Q: What does PBEsol give for CoGe2 (Cmce) (+1% biaxial strain in the (001) plane)?
A: The density of states within about 0.4 eV of the Fermi level is 0.420 states/eV per atom, the energy relative to the unstrained cell is 2.445 meV/atom and the mean in-plane stress, positive in tension is 2.795 GPa.